First-principles data

Calculations on a •N≡Si2Ga dangling bond with an added F, near the interface of Si$_{3}$N$_{4}$ on polar-face GaN (a-Si$_{3}$N$_{4}$/GaN(0001) Ga-face, interface 1, 1.1 Å into the a-Si$_{3}$N$_{4}$) with r²SCAN (remark: one site in one model; the site was built around H, so may be tight; a lower structure may be missing; the passivant doesn't stay bonded at the defect; the defect moves or rebonds away from this site; not checked against measurements) yield a binding energy of F relative to a free F atom (positive if bound), charge state -1 before and after binding of 2.53 eV, a binding energy relative to an isolated F atom (positive if bound) with the Fermi level at the valence band maximum of GaN of 0.89 eV, a F binding energy E$_{b}$ (free-atom reference, positive if bound, E$_{F}$ at GaN midgap) of 2.54 eV and a binding energy with respect to free atomic fluorine for a Fermi level at the GaN conduction-band edge (positive means favourable) of 3.72 eV.